Computed values

## intermetallic Hf₆TcFe₅(110) surface in Immm, without spin polarization
r2SCAN results
work function: 3.7 eV

## V2Mo2C3 in C2/m
r2SCAN results
net magnetic moment: 0.0 μB/atom

## Ba₂O(SO₄) in C2/m
r2SCAN results
density: 4.54 g/cm³
energy above competing phases: 28 meV/atom
cohesive energy: 5.16 eV/atom

## WC-type ZrTe
r2SCAN results
density: 7.46 g/cm³
energy above competing phases: -24 meV/atom
states at Fermi level: 0.13 per eV per atom

## NaLiZnTe2 in P2/m
r2SCAN+rVV10 results
density: 4.51 g/cm³
energy above competing phases: 6 meV/atom
cohesive energy: 2.80 eV/atom

## K2In7 in P-3m1, (0001) surface
r2SCAN results
surface energy: 0.4 J/m2

## NaYMnWO₆ in P2₁
r2SCAN results
volume: 12 Å³/atom

## PdSeS in P212121
r2SCAN+rVV10 results
formation energy: -0.3 eV/atom

## chalcopyrite ZnSnP₂(001) surface
r2SCAN results
remark: may be polar
surface energy: 1.1 J/m2

## MnGa2F6 in Pnma, (011) surface
r2SCAN+U results
surface energy: 0.4 J/m2

## lanthanum nickel germanide La₂Ni₂Ge in Immm, (010)-oriented surface, without spin polarization
r2SCAN results
surface energy: 0.9 J/m2

## bismuth scandium oxide BiSc₂O₂ in I4/mmm
r2SCAN results
net magnetic moment: 0.0 μB/atom

## yttrium iron aluminum silicide Y₃FeAl₃Si₂ in P6̄2m
r2SCAN results
density: 4.44 g/cm³
energy above competing phases: 6 meV/atom
cohesive energy: 4.78 eV/atom
states at Fermi level: 0.17 per eV per atom

## Li₂Co(CO₃)₂ in Fdd2
r2SCAN results
volume: 11 Å³/atom

## Ca₂As₂O₇ in C2
r2SCAN results
net magnetic moment: 0.0 μB/atom

## NaDyTi2O6 in Imm2
r2SCAN+U results
remark: 4f levels left out
computed band gap: 2.9 eV